First-principles data

compound & symmetry & method & result \\
\hline
Ca$_{8}$Mo$_{15}$SbO$_{32}$ & C2 & r2SCAN+U & largest atomic moment 1.77 μB; magnetisation 0.05 T; lead of parallel spins over the best other order -72 meV per magnetic atom \\
Nb$_{5}$Si$_{3}$(11$\bar{2}$2) surface & P6$_{3}$/mcm & DFT (PBEsol) & work function 4.2 eV \\